Calculated properties

compound	symmetry	method	remark	electron effective mass m* [m_e]
thallium sodium cadmium oxide TlNaCdO2	C2/m	GGA-PBEsol	-	0.29
cesium beryllium antimonide Cs4BeSb2	R-3m	v2-sregTM	-	0.34
lithium tantalum oxide LiTaO2	P63/mmc	r²SCAN	doubtful	1.64
Ge1 Hg1 Li2 S2 Te2	C2	optB88-vdW	-	0.14
Sr2PbO4	Cmce	DFT-LDA	-	0.50
Ga1 In1 N4 Sc1 Y1	Pm	GGA-PBEsol	-	0.25
Rb2KCu3Cl6	C2/m	r²SCAN	-	0.65
barium calcium tungsten oxide BaCaW2O8	I-4	DFT-LDA	doubtful	1.84
As2 Ba1 Hf1 O8	C2/m	r2SCAN+D3(BJ)-ATM	doubtful	0.50
intermetallic NaCaBi	F-43m	GGA-PBEsol	-	0.12
In2GaTeSe2	P3m1	r2SCAN+D3(BJ)	-	0.13
MgCd2ZnSe4	R3m	GGA-PBEsol	-	0.09
Br1 F1 I2	C2/m	PBEsol+D3	doubtful: it relaxed to a cell whose proportions differ from the given one's by over 8%	0.39
As2 Mg3 P1 Rb1 Zn1	Pmm2	DFT-LDA	-	0.25
Au2Al2Se3S	Pm	rVV10	-	0.40
Ge1 S2 Se2 Sn1	Pm	BEEF-vdW	-	0.55